First-principles data

According to r2SCAN with HSE06 band edges, an arsenic-on-indium antisite defect in ordered In₀.₂₅Al₀.₇₅As [P4̄3m] has a (+/2+) charge transition level above the VBM of 0.58 eV, a (+/2+) charge transition level below the CBM of 1.60 eV, a (0/+) charge transition level above the VBM of 1.04 eV, a (0/+) charge transition level below the CBM of 1.13 eV, a (-/0) charge transition level above the VBM of 2.14 eV and a (-/0) charge transition level below the CBM of 0.04 eV.
According to r2SCAN with HSE06 band edges, Cu on V's site in ilmenite-type CuVO3 [R-3] (remark: further charges may be stable) has a (2-/-) charge transition level above the VBM of 0.14 eV, a (2-/-) charge transition level below the CBM of 1.31 eV, a (3-/2-) charge transition level above the VBM of 0.99 eV, a (3-/2-) charge transition level below the CBM of 0.46 eV, a (4-/3-) charge transition level above the VBM of 1.25 eV and a (4-/3-) charge transition level below the CBM of 0.21 eV.
At the r2SCAN with HSE06 band edges level, a sulfur self-interstitial in ordered MgSe₀.₂S₀.₈ [I4/mmm] shows a (+/2+) charge transition level above the VBM of 0.23 eV, a (+/2+) charge transition level below the CBM of 3.29 eV, a (0/+) charge transition level above the VBM of 0.81 eV and a (0/+) charge transition level below the CBM of 2.71 eV.
At the r2SCAN with HSE06 band edges level, an indium vacancy in InP₃Si [Pnma] (remark: further charges may be stable) shows a (-/0) charge transition level above the VBM of 0.02 eV, a (-/0) charge transition level below the CBM of 0.49 eV, a (2-/-) charge transition level above the VBM of 0.06 eV, a (2-/-) charge transition level below the CBM of 0.44 eV, a (3-/2-) charge transition level above the VBM of 0.14 eV and a (3-/2-) charge transition level below the CBM of 0.36 eV.
At the hybrid DFT (HSE06) level, a sulfur-on-phosphorus antisite defect in HgIn₄P₄S [R3m] (site 3a at 0 0 0.05) shows a (0/+) charge transition level above the VBM of 1.17 eV and a (0/+) charge transition level below the CBM of 0.00 eV.
According to DD-RSH-CAM, Mg on Ga's site in CuAu-ordered GaAlN2 [P-4m2] (remark: further charges may be stable) has a (-/0) charge transition level above the VBM of 1.04 eV and a (-/0) charge transition level below the CBM of 3.76 eV.
According to DD-RSH-CAM, zirconium-site niobium in orthorhombic perovskite strontium zirconium trioxide [Pnma] has a (0/+) charge transition level above the VBM of 4.86 eV, a (0/+) charge transition level below the CBM of 1.73 eV, a (-/0) charge transition level above the VBM of 5.37 eV, a (-/0) charge transition level below the CBM of 1.22 eV, a (2-/-) charge transition level above the VBM of 5.95 eV and a (2-/-) charge transition level below the CBM of 0.64 eV.
At the r2SCAN with HSE06 band edges level, N on S's site in Y2OS2 [P21/c] (site 4e at 0.42 0.22 0.47) shows a (2+/3+) charge transition level above the VBM of 0.11 eV, a (2+/3+) charge transition level below the CBM of 3.48 eV, a (+/2+) charge transition level above the VBM of 0.54 eV, a (+/2+) charge transition level below the CBM of 3.04 eV, a (-/+) charge transition level above the VBM of 1.49 eV and a (-/+) charge transition level below the CBM of 2.09 eV.
At the DFT (r2SCAN) level, Al on Hf's site in HfZrO4 [Pc] (an ordered alloy) shows a (-/0) charge transition level above the VBM of 0.38 eV.
According to hybrid DFT (HSE06), selenium-site nitrogen in silicon(IV) selenide [I4̄2d] (remark: further charges may be stable) has a (-/0) charge transition level above the VBM of 0.33 eV and a (-/0) charge transition level below the CBM of 2.95 eV.
According to r2SCAN with HSE06 band edges, an arsenic vacancy in ordered ZnSiSb₀.₅As₁.₅ [C2] (site 4c at 0.25 0.27 0.74) (remark: further charges may be stable) has a (-/+) charge transition level above the VBM of 0.43 eV, a (-/+) charge transition level below the CBM of 0.95 eV, a (2-/-) charge transition level above the VBM of 1.03 eV and a (2-/-) charge transition level below the CBM of 0.35 eV.
At the r2SCAN with HSE06 band edges level, a potassium-on-cadmium antisite defect in Cd₂K₃O₆Sb [C2/m] (remark: further charges may be stable) shows a (-/0) charge transition level above the VBM of 0.91 eV and a (-/0) charge transition level below the CBM of 2.42 eV.